DFT results

When FeYO4 (I4_1/amd) is calculated with r2SCAN+U shifted to the HSE06 gap, the static refractive index n(0) is 2.46, the optical dielectric constant is 6.04, the RI at 589 nm is 3.65, the zero-frequency electronic birefringence Δn(0) is 0.460, the birefringence (λ = 589 nm) is 1.074 and the E_onset (direct absorption, α = 1/μm) is 2.00 eV.